## Sr2V2O7 [C2/m, monoclinic], (110) surface, 17.6 Å thick
HISS+SOC results
ionization energy: 7.94 eV

## Pd5Sn2 [Ibam]
PBEsol results
heat of formation: -0.53 eV atom⁻¹

## Sc2Sb2Se3Te3 [Cm, monoclinic], 2D sheet, 3-layer slab
rVV10 results
remark: doubtful
vacuum work function: 4.23 eV

## AuGaTe3 [P-1, triclinic], (010) surface, 12.8 Å thick
HSE06 results
calculated direct gap Eg,dir: 0.402 eV

## BaMg4Pd [Pmma, orthorhombic]
SG4 results
near-Fermi-level density of states (DOS, window half-width ≈ 0.4 eV): 0.606 states/eV per atom

## La2CuZn4Al3 [P-4m2]
mBEEF results
remark: doubtful: it includes the strain energy of another functional's geometry
heat of formation: -0.41 eV atom⁻¹

## Ta6CrAlC4 [P-6m2, hexagonal], neutral tantalum vacancy (V_{Ta}) (site 1 of 3), 48-atom host supercell
HSE06 results
near-Fermi-level density of states (DOS, window half-width ≈ 0.4 eV): 0.211 states/eV per atom

## VFe2Pd2Pt4 [Cm, monoclinic]
MACE-MPA-0 (machine-learned potential) results
isotropic aggregate VS: 2.381 km/s
θD^el: 325.5 K

## VPt12Au3 [P4/mmm, tetragonal], neutral oxygen at an interstitial site (O_{i}), 32-atom host supercell
HSE06 results
near-Fermi-level density of states (DOS, window half-width ≈ 0.4 eV): 0.693 states/eV per atom

## Nb3Mo [P4/mmm, tetragonal]
r2SCAN results
length of lattice vector a: 4.604 angstrom
cell parameter along the c axis: 3.263 angstrom

## Ca2CdO3, (001) slab, ≈10-Å-thick layer, film plane {110} in the underlying cubic frame, outermost Ca exchanged for Sr
r2SCAN results
ionization energy: 2.70 eV

## Ca4Ag16BiSb3 [P-43m, cubic]
PET-MAD-S 1.6 (machine-learned potential) results
G_Hill: 17.77 GPa
isotropic Young's modulus in the Voigt–Reuss–Hill (VRH) scheme: 48.93 GPa
frequency of the highest optical mode at Γ in the computed cell: 211.8 cm-1
ΔE_mix vs. F-43m CaAg4Bi and F-43m CaAg4Sb: -0.357 meV atom⁻¹
isotropic Poisson ratio (VRH): 0.377
longitudinal sound speed in the polycrystalline material: 3.323 km/s

## Ir5In3 [Cmmm, orthorhombic], neutral iridium vacancy (V_{Ir}) (site 1 of 3), 32-atom simulation cell, In-rich chemical potentials
PET-OMat-S (machine-learned potential) results
defect formation enthalpy ΔHf: 0.70 eV

## MgSbSe2Br, (110) slab, around 11 Å in thickness, indices relative to the ordered structure's axes, outermost Br exchanged for I
LDA results
E_vac − E_CBM: 4.43 eV

## ZrIrAs [P-62m, hexagonal], (10-10) surface, 22.7 Å thick
HSE06 results
vacuum work function: 3.63 eV

## Sc5ZrAu4 [P4/mmm, tetragonal], (110) surface, 7.0 Å thick
HSE06 results
near-Fermi-level density of states (DOS, window half-width ≈ 0.2 eV): 0.703 states/eV per atom

## RuPt6Pd [P4/mmm, tetragonal], copper incorporated on the palladium sublattice (Cu_{Pd}), sublattice concentration 1/4
r2SCAN results
length of lattice vector a: 3.913 angstrom
cell parameter along the c axis: 7.786 angstrom
mean distance between the dopant and its 12 nearest neighbours: 2.752 angstrom
relative variation of the volume per atom: -0.601 %

## Y2Ru3RhSi4 [P-4m2, tetragonal], neutral rhodium on the ruthenium site (Rh_{Ru}) (site 3 of 3), 30-atom host supercell
r2SCAN+SOC results
near-Fermi-level density of states (DOS, window half-width ≈ 0.4 eV): 0.405 states/eV per atom

## MoNi7 [Fm-3m, cubic], neutral molybdenum on the nickel site (Mo_{Ni}) (next to 12 Ni), 32-atom host supercell
optPBE-vdW results
remark: doubtful
total spin magnetic moment of the cell: 2.969 Bohr magnetons

## Ca3Cu2Zn2P4 [P-3m1, trigonal], neutral zinc on the calcium site (Zn_{Ca}) (next to 6 Cu and 6 P), 33-atom host supercell
vdW-DF3-opt2 results
calculated gap between the highest occupied and lowest unoccupied levels: 0.000 eV

## B2 WMo [Pm-3m, cubic], tantalum incorporated on the tungsten sublattice (Ta_{W}), sublattice concentration 1/16
r2SCAN+SOC results
near-Fermi-level density of states (DOS, window half-width ≈ 0.4 eV): 0.474 states/eV per atom

## Ti2NbCN2 [I4mm, tetragonal]
r2SCAN results
near-Fermi-level density of states (DOS, window half-width ≈ 0.2 eV): 0.314 states/eV per atom

## Cd4ZnS4Se [R3m, rhombohedral]
PBEsol results
lowest zone-center optical phonon frequency (negative if imaginary): 28.89 cm-1

## TaNbVW [F-43m, cubic], (110) surface, 4.5 Å thick
PBEsol results
vacuum work function: 4.59 eV